Q: What does PET-OMAD-S (machine-learned potential) give for monoclinic TaW$_2$Ru (Pm) (remark: without LO-TO splitting)?
A: The highest Γ-point phonon frequency is 207 1/cm.

Q: What does HISS+SOC give for L12 TiIr3 (Pm-3m) (remark: without LO-TO splitting)?
A: The highest Γ-point phonon frequency is 213 1/cm.

Q: What does SevenNet-l3i5 (machine-learned potential) give for Zr2Ni2Ga (Cmmm) (remark: without LO-TO splitting)?
A: The highest Γ-point phonon frequency is 238 1/cm.

Q: What does PET-OMAD-S (machine-learned potential) give for cubic LaAl (Pm$\bar{3}$m) (cell parameters taken from YAl) (remark: without LO-TO splitting)?
A: The highest Γ-point phonon frequency is 243 1/cm.